Ba₃Nd₈HgPd₄O₂₀ (I4/m, No. 87) by DFT-r2SCAN -> ΔEf -2.71 eV/atom
BaIr₂P₂ (I4/mmm, No. 139) by DFT-r2SCAN -> ΔEf -0.98 eV/atom